DFT results

formula, method, remark, "ΔG_ads (harmonic approximation, 200 °C, 10 Pa) [eV]", "ΔG_ads (harmonic approximation, 300 °C, 10 Pa) [eV]", "ΔG_ads (harmonic approximation, 400 °C, 10 Pa) [eV]"
NH3/Mo(110), optB88-vdW//rev-vdW-DF2, the same calculation in rev-vdW-DF2 missed its lab check on binding energies, 0.00, 0.22, 0.43